DD-r2SCANH predicts that trigonal CaMg5P4 (calcium magnesium phosphide) (P-3m1) has a calculated smallest direct gap of 3.276 eV.
evGW0@PBEsol predicts that MgCdSTe (R3m) has a calculated smallest direct gap of 1.753 eV.
TM gives rhombohedral TlSiP (R3m) (lattice parameters set to AlSiP values) (remark: doubtful: the gap is so narrow that the bands may be crossed or inverted) a calculated smallest direct gap of 0.351 eV.
HSE06 predicts that cubic LiTaOsPb intermetallic (F-43m) has a calculated smallest direct gap of 1.994 eV.
evGW0@r2SCAN predicts that monoclinic AgBSe2 (Cc) (pressurized to 4 GPa) has a calculated smallest direct gap of 1.807 eV.
HSE06 predicts that LiBaScSb2 (I-4m2) has a calculated smallest direct gap of 1.116 eV and a hole mass (harmonic mean over directions) of 0.405 m_e.
HSE06 gives trigonal SrAl2C2 (strontium aluminum carbide) (P-3m1) ((0001) biaxial strain, ε∥ = +2.4%, ε⊥ = 0) a calculated smallest direct gap of 2.224 eV.
HSE06 predicts that Sr2YAgSe4 (P2/m) has a calculated smallest direct gap of 2.167 eV.